AlSbO4 in I41md by the study of doping limits (r²SCAN+rVV10, against HSE06's band edges) => E$_{F}$ − E$_{V}$ at the p-type doping limit 1.23 eV, n-type doping limit below the CBM -0.01 eV
BaAl$_{2}$Te$_{4}$ in P4/nbm, no. 125 by the study of doping limits (r²SCAN, against HSE06's band edges) => E$_{F}$ − E$_{V}$ at the p-type doping limit 0.07 eV, n-type doping limit below the CBM -0.06 eV
Li2GeO3 in C2/m by the study of doping limits (r²SCAN, against HSE06's band edges) => E$_{F}$ − E$_{V}$ at the p-type doping limit 1.45 eV, n-type doping limit below the CBM 1.78 eV